Computed values

Q: What does harmonic transition-state theory on optB88-vdW//rev-vdW-DF2 give for MoO₂F₂* dissociation to MoOF₂* + O* on F/Mo(110) with 10.7 F atoms/nm² (lateral cell area: 1.12 nm²) (remark: the same calculation in rev-vdW-DF2 missed its lab check on clean surfaces' barriers; the layer rearranges into a higher form than its reference, and a lower one may exist; the layer has a lower arrangement that the search missed; only an estimate, as no saddle converged; may be too fast, as any rise to the separated fragments isn't counted)?
A: The log10(kf/s⁻¹) at 200 °C is 10.2, the log10(kf/s⁻¹) at 300 °C is 10.6 and the log10(kf/s⁻¹) at 400 °C is 10.9.

Task: estimate the harmonic transition-state theory on optB88-vdW//rev-vdW-DF2 result for the reaction Ni(dmap)2* → Ni(CH3N(CH3)CH2C(CH3)O)(dmap)* + H* on Al/Ni-terminated NiAl(110) precovered with 11.0 H per nm² (1.64 nm² cell, dmap: 1-dimethylamino-2-propoxide) (remark: the same calculation in rev-vdW-DF2 missed its lab check on clean surfaces' barriers; the saddle has no imaginary mode on a rigid slab; may be too fast, as any rise to the separated fragments isn't counted).
Answer: log10(kf/s⁻¹) at 200 °C -4.5, log10(kf/s⁻¹) at 300 °C -1.6 and log10(kf/s⁻¹) at 400 °C 0.4

Task: estimate the harmonic transition-state theory on RPBE//rev-vdW-DF2 result for the reaction Ti(N(CH3)2)2Cl2* + SiCl3* → Ti(N(CH3)2)2Cl* + SiCl4* on Si-terminated C49-TiSi2(021) (axes a < c < b) (remark: further bonds break past the saddle).
Answer: log₁₀(k1/s⁻¹), forward step, per site with θ = 1 for each adsorbed reactant, T = 200 °C 0.6, log₁₀(k1/s⁻¹), forward step, per site with θ = 1 for each adsorbed reactant, T = 300 °C 2.9, log₁₀(k1/s⁻¹), forward step, per site with θ = 1 for each adsorbed reactant, T = 400 °C 4.4 and log10 of the backward rate constant in site⁻¹ s⁻¹ at 300 °C and unit coverages 5.2

Task: estimate the harmonic transition-state theory on r2SCAN+rVV10//rev-vdW-DF2 result for the reaction CH2CHCH(CH2)O* → CH2CHCHCH2* + O* on Rh(100) (remark: the same calculation in rev-vdW-DF2 missed its lab check on barriers).
Answer: log10(kf/s⁻¹) at 200 °C 6.1, log10(kf/s⁻¹) at 300 °C 7.4, log10(kf/s⁻¹) at 400 °C 8.4 and log10 of the backward rate constant in site⁻¹ s⁻¹ at 300 °C and unit coverages -1.8